* the gas-phase reaction Si2Cl6 → SiCl4 + SiCl2: optB88-vdW//PBE0-D3(BJ) (remark: not checked against measurements) reaction enthalpy at 298 K 128.9 kJ mol⁻¹
* gas-phase reaction MoOCl4 + Si(OCH3)(OSiH3)3 → MoO(CH3O)Cl3 + SiCl(OSiH3)3, second reactant: a molecular model of a methoxy group; surface modeled: silica: PBE0-D3(BJ)//ωB97X-D3(BJ) (remark: not checked against measurements) enthalpy of reaction at 298 K -20.5 kJ mol⁻¹
* the gas-phase reaction Ta(CH3O)5 → Ta(CH3O)4 + CH3O: optB88-vdW//PBE0-D3(BJ) (remark: not checked against measurements) reaction enthalpy at 298 K 417.0 kJ mol⁻¹
* ligand-exchange pathway from CuCl + SiH(CH3)3 to CuH + SiCl(CH3)3 in the gas phase: r²SCAN-D4//ωB97X-D3(BJ) (remark: not checked against measurements) enthalpy of reaction at 298 K -4.9 kJ mol⁻¹